First-principles data

reaction dmap* → CH3N(CH3)CH2C(CH3)O* + H* on Al-terminated Ni2Al3(10-11), dmap: 1-dimethylamino-2-propoxide
functional: rev-vdW-DF2
remark: not checked against measurements
reaction energy relative to isolated adsorbed species, without coadsorbate interactions: -0.05 eV

dissociation of adsorbed RhO(CH2CHCHCH2) into adsorbed Rh(CH2CHCHCH2) and O on Rh(100)
functional: r2SCAN+rVV10//rev-vdW-DF2
remark: this method puts whole depositions too far uphill
reaction energy relative to isolated adsorbed species, without coadsorbate interactions: -0.01 eV